Calculated properties

[a mean-field microkinetic model on optB88-vdW//rev-vdW-DF2 (worse than guessing on published processes)] thermal atomic layer deposition of TiSi₂ from TiBr₄ and then SiH₄ on the silicon-terminated C54-TiSi₂(111) surface, doses: 10 Pa for 2 s then 100 Pa for 10 s, with 5 s purges (remark: this model missed its lab check; some by-products' volatility is assumed; saturation is unsure, as dense layers rebuild the surface; no growth of TiSi2; that may be false, as this functional puts deposition too far uphill): net Si growth per cycle (100 °C) = 0.0095 atoms/nm²